First-principles data

r2SCAN+rVV10 run on Bi3SbTe6 [R-3m], Te-site N, ordered alloy, Wyckoff position 6c coordinated by 3 Bi atoms at 3.07 Å on average finished: QTAIM charge of the N atom with the defect in the -1 charge state = -1.32 e